Compound; Space group; Case; Method; Remark; Result
monoclinic GeSiN₂O; Cc; -; r2SCAN0; -; calculated band gap 6.53 eV
monoclinic NbMoS₄; Cm; point defect P_S (site 3 of 4), 1 in 24; r2SCAN+D3(BJ); -; density of states within about 0.4 eV of the Fermi level 0.490 states/eV per atom
orthorhombic BiSbO₂Br₂; Imma; -; PBE+D3(BJ); -; volume 20.4 Å³/atom
orthorhombic ordered NiGe₀.₅Si₀.₅; Pmn2₁; (010) facet, 5.3 Å film; PBE; -; density of states within about 0.2 eV of the Fermi level 0.769 states/eV per atom
In6P3As2Sb; P-4m2; neutral In vacancy (site 3 of 3), 24-atom cell, from the pure elements; PET-OMat-S (machine-learned potential); -; defect formation energy 3.34 eV
trigonal HfSn₃S₈; P3̄m1; -; HSE06; -; calculated band gap 1.58 eV
trigonal ordered Ga₀.₅Al₀.₅Sb; P3m1; -; r²SCAN; doubtful: it includes the strain energy of another functional's geometry; energy of formation -0.23 eV/atom
FeCo2; -; (0001) film, about 12 Å thick ({111} on the underlying cubic axes); PBE; -; "density of states within about 0.2 eV of the Fermi level 1.257 states/eV per atom; spin polarisation near the Fermi level -72.24 %; largest spin moment on one atom 2.461 μB"
hexagonal SiPb; P6₃mc; -; PBE; doubtful; density of states within about 0.2 eV of the Fermi level 0.074 states/eV per atom
orthorhombic Fe₄Pt₅Ni₇; Cmm2; point defect Ir_Pt (site 4 of 4), 20% Ir; vdW-DF-cx; -; "density of states within about 0.4 eV of the Fermi level 0.994 states/eV per atom; spin polarisation near the Fermi level -35.07 %; largest spin moment on one atom 3.064 μB"
GeSc₂SeTe₃; -; two-dimensional (2D) nanosheet; PBEsol; -; "lattice constant a 3.948 Å; height between the outermost atoms 10.68 Å"
PdNiZn2; Pmmm; -; PBE; -; "lattice constant a 2.838 Å; lattice constant b 3.301 Å; lattice constant c 5.670 Å"
orthorhombic TiB; Pnma; (001) facet, 11.3 Å film; PBEsol; -; surface energy 3.41 J/m2
MgZnGeS4; Imma; -; MACE-MPA-0 (machine-learned potential); -; volume 20.0 Å³/atom
monoclinic Fe₂Co₄Ni; C2/m; -; PBEsol; -; "density of states within about 0.2 eV of the Fermi level 1.003 states/eV per atom; spin polarisation near the Fermi level -62.27 %; largest spin moment on one atom 2.501 μB"
orthorhombic ordered Hf₀.₅Zr₀.₅Si; Pmn2₁; (100) facet, 7.5 Å film; PBEsol; -; work function 3.63 eV
trigonal Ga₂AlSb₃; P3m1; (112̄0) facet, 6.5 Å film; r²SCAN; doubtful: it includes the strain energy of another functional's geometry; surface energy 0.62 J/m2
rhombohedral ordered Mg₀.₂Cd₀.₄Zn₀.₄Te; R3m; -; LDA; -; calculated smallest direct gap 0.719 eV
rhombohedral InBP₂; R3m; (112̄0) facet, 3.7 Å film; RPBE; -; ionization energy 5.29 eV
monoclinic ordered Hf₀.₂₅Zr₀.₂₅Ti₀.₅O₂; P2; -; PET-OMat-S (machine-learned potential); -; volume 11.6 Å³/atom
rhombohedral Ga₂AlN₃; R3; point defect Ge_Ga (site 2 of 2), 1 in 16; LDA; doubtful: it includes the strain energy of another functional's geometry; substitution energy 2.94 eV
Ge4TeS3; -; sheet; PBE0@PBE; -; electron affinity 2.74 eV
beta-Sn₃N₄; P6₃/m; (0001) facet, 8.6 Å film; PBEsol+D3(BJ); doubtful: it includes the strain energy of another functional's geometry; surface energy 1.98 J/m2
hexagonal HfNbC₂; P6̄m2; (112̄0) facet, 9.6 Å film; PBE; -; density of states within about 0.2 eV of the Fermi level 0.621 states/eV per atom